Calculated properties

[r²SCAN+rVV10] CaBeZnAs2 (calcium beryllium zinc arsenide) (P-3m1): formation enthalpy = -0.76 eV per atom
[r²SCAN+rVV10] Ce(HPO3)2 (P-3m1): formation enthalpy = -2.27 eV per atom
[r2SCAN] DyRuSi (dysprosium ruthenium silicide) (P4/nmm): formation enthalpy = -0.90 eV per atom
[r2SCAN] Ho-Ir-Ga compound Ho3Ir3Ga8 (Immm): formation enthalpy = -0.75 eV per atom
[r2SCAN] Mg2NbGa2B4 (magnesium niobium gallium boride) (P-3m1): formation enthalpy = -0.34 eV per atom
[r2SCAN] Ca-Y-Pd compound Ca2YPd (Pnma): formation enthalpy = -0.39 eV per atom
[r2SCAN] ZnTh2N2 (zinc thorium nitride) (I4/mmm): formation enthalpy = -1.34 eV per atom
[PBE] CdPdTe (cadmium palladium telluride) (F-43m): formation enthalpy = -0.34 eV per atom
[r2SCAN] Ni4HgB4 (nickel mercury boride) (Pmmn): formation enthalpy = -0.13 eV per atom
[r²SCAN+rVV10] PbCu2SiS4 (Pc), no spin: formation enthalpy = -0.52 eV per atom
[r²SCAN+rVV10] PbMg2I6 (P-31m): formation enthalpy = -1.04 eV per atom
[r2SCAN] NiCuSi (nickel copper silicide) (P63/mmc): formation enthalpy = -0.27 eV per atom
[rev-vdW-DF2] YTeI (Pmmn): formation enthalpy = -1.44 eV per atom
[r2SCAN] Ir4Cu2B3 (iridium copper boride) (Immm): formation enthalpy = -0.16 eV per atom
[r²SCAN+rVV10] CsTiPt5Pb2 (P4/mmm): formation enthalpy = -0.64 eV per atom
[PBE] VCr (P4/nmm): formation enthalpy = -0.06 eV per atom
[r2SCAN] Ra2PdAu (Fm-3m): formation enthalpy = -0.54 eV per atom
[r²SCAN+rVV10] CaBe2Sb2 (calcium beryllium antimonide) (P-3m1): formation enthalpy = -0.40 eV per atom
[r²SCAN+rVV10] Cs2TeF6 (P31c): formation enthalpy = -2.71 eV per atom
[r²SCAN+rVV10] RbZr4N5 (R-3m): formation enthalpy = -1.74 eV per atom
[r2SCAN] CsBeScTe3 (cesium beryllium scandium telluride) (Cmcm): formation enthalpy = -1.16 eV per atom
[HSE06+D3] CdAl2PoTe3 (Cm): formation enthalpy = -0.44 eV per atom
[r2SCAN] Na2SnS3 (sodium tin sulfide) (C2/m): formation enthalpy = -1.03 eV per atom
[r2SCAN] TiNi6Si (titanium nickel silicide) (P4/mmm): formation enthalpy = -0.45 eV per atom